DFT results

When Zn$_2$HgGe$_3$As$_6$ in C2 is calculated with WC, the volume is 24.0 Å3/atom.